According to r2SCAN+rVV10//rev-vdW-DF2, Si2H6 on the Ni/Si-terminated (111) surface of NiSi at an initial CO coverage of 8.6 nm⁻² (supercell area of 1.16 nm²) (remark: the same calculation in rev-vdW-DF2 missed its lab check on clean surfaces; the surface itself rearranges) has an adsorption energy (negative if bound) of -0.35 eV.
According to rev-vdW-DF2, the reaction AlH(CH3)2* → AlH(CH3)* + CH3* on Al/Ni-terminated NiAl(110) precovered with 3.0 (EtCp) per nm² (supercell area of 1.64 nm²) (remark: this method missed its lab check on clean surfaces' barriers; an adsorbed state may be short-lived; the saddle has no imaginary mode on a rigid slab) has a reverse activation barrier from the separately adsorbed products of 0.21 eV.